Simulation summary

- ordered Hf0.5Zr0.5O2 in I4_1/a: GGA-PBEsol (remark: without LO-TO splitting) maximum zone-center phonon frequency (no LO-TO splitting) 699 cm⁻¹